Calculated properties

We ran HSE on TiSi3C4 (P3m1) and found that its calculated band gap is 2.05 eV.